Computed values

Q: What does r2SCAN+rVV10 give for KInGa₂Br₈ (P3̄)?
A: The electron mass (in the ab plane) is 0.49 m_e and the electron mass (along c) is 0.45 m_e.

Task: estimate the HSE06 result for Na₆(SO₄)₂IF (Fm3̄m).
Answer: calculated band gap 6.83 eV